DFT results

LiYb2In3 (P3m1) by DFT (r2SCAN) → compression modulus 41 GPa